PBEsol on rescaled r2SCAN geometries predicts that C trapped at a vacancy of Si in Pd2Si (P-62m) (the lowest of the inequivalent Si sites, C next to 6 Pd) (remark: not checked against measurements) has an interstitial C–vacancy binding energy without zero-point correction (positive = attractive) of 1.02 eV and an Eb(C–vacancy) for interstitial C (positive = bound, incl. r²SCAN ZPE) of 1.05 eV.

PBEsol on rescaled r2SCAN geometries gives C at a vacancy trap on the Nb sublattice of Nb2N (P-31m) (C adjacent to 5 Nb and 2 N) (remark: not checked against measurements; the lowest interstitial has a host atom off its site, which may take a high barrier to reach; in the undisturbed crystal it would dissolve less, bind to vacancies more strongly and perhaps move faster; a site further from the vacancy may bind it more) an interstitial C–vacancy binding energy without zero-point correction (positive = attractive) of -0.08 eV and an Eb(C–vacancy) for interstitial C (positive = bound, incl. r²SCAN ZPE) of -0.07 eV.

r2SCAN+rVV10 on rescaled r2SCAN geometries predicts that the bound vacancy–carbon pair in Au (Fm-3m) (carbon with 5 Au in its first coordination shell) (remark: not checked against measurements) has an interstitial C–vacancy binding energy without zero-point correction (positive = attractive) of 0.19 eV and an Eb(C–vacancy) for interstitial C (positive = bound, incl. r²SCAN ZPE) of 0.21 eV.

PBEsol on rescaled r2SCAN geometries gives C trapped at a vacancy of Mo in Mo3Al (Pm-3n) (C next to 4 Mo and 2 Al) (remark: not checked against measurements) an interstitial C–vacancy binding energy without zero-point correction (positive = attractive) of 1.83 eV and an Eb(C–vacancy) for interstitial C (positive = bound, incl. r²SCAN ZPE) of 1.87 eV.

PBEsol on rescaled r2SCAN geometries predicts that C at a vacancy trap on the Mo sublattice of MoP (P-6m2) (C adjacent to 3 P and 1 Mo) (remark: not checked against measurements) has an interstitial C–vacancy binding energy without zero-point correction (positive = attractive) of 1.69 eV and an Eb(C–vacancy) for interstitial C (positive = bound, incl. r²SCAN ZPE) of 1.65 eV.

r2SCAN+rVV10 on rescaled r2SCAN geometries gives C at a vacancy trap on the Si sublattice of TaSi2 (P6222) (C adjacent to 5 Si and 5 Ta) (remark: not checked against measurements) an interstitial C–vacancy binding energy without zero-point correction (positive = attractive) of 2.13 eV and an Eb(C–vacancy) for interstitial C (positive = bound, incl. r²SCAN ZPE) of 2.22 eV.